Computed values

| Formula | Symmetry | System | Theory | Remark | Result |
|---|---|---|---|---|---|
| BaCuSeF | P4/nmm | substitutional bromine impurity at the selenium site (Br_Se) | HSE06 | - | transition level above valence band (+1/-1) 2.10 eV; transition level below conduction band (+1/-1) 0.45 eV |
| Na₂PdO₂ | Immm | sodium antisite on the palladium site (Na_Pd) | r2SCAN with HSE06 band edges | - | transition level above valence band (0/-1) 1.15 eV; transition level below conduction band (0/-1) 1.96 eV |
| Zn₂GeSiP₄ | I-4 | substitutional aluminum impurity at the silicon site (Al_Si) | r2SCAN with HSE06 band edges | - | transition level above valence band (0/-1) 0.04 eV; transition level below conduction band (0/-1) 1.85 eV |
| defect chalcopyrite HgAl₂Se₄ | - | mercury monovacancy (V_Hg) | HSE06 | further charges may be stable | transition level above valence band (+2/0) 0.78 eV; transition level below conduction band (+2/0) 1.63 eV; transition level above valence band (0/-1) 0.89 eV; transition level below conduction band (0/-1) 1.52 eV; transition level above valence band (-1/-2) 1.01 eV; transition level below conduction band (-1/-2) 1.40 eV |
| GaVO₄ | Cmcm | oxygen self-interstitial (Oᵢ) | r2SCAN with HSE06 band edges | - | transition level above valence band (+1/0) 1.59 eV; transition level below conduction band (+1/0) 3.18 eV; transition level above valence band (0/-2) 3.34 eV; transition level below conduction band (0/-2) 1.42 eV |
| high-temperature GeSe₂ | - | germanium self-interstitial (Geᵢ) | r2SCAN+rVV10 with HSE06 band edges | further charges may be stable | transition level above valence band (+2/0) 1.07 eV; transition level below conduction band (+2/0) 1.37 eV |
| Ag₂BeGeS₄ | I-4 | substitutional iron impurity at the germanium site (Fe_Ge) | r2SCAN with HSE06 band edges | further charges may be stable | transition level above valence band (0/-1) 0.88 eV; transition level below conduction band (0/-1) 1.78 eV; transition level above valence band (-1/-2) 2.49 eV; transition level below conduction band (-1/-2) 0.17 eV |
| Cd3ZnTe4 | P-43m | V on Zn's site | r2SCAN+rVV10 with HSE06 band edges | - | transition level above valence band (+1/0) 0.85 eV; transition level below conduction band (+1/0) 0.87 eV |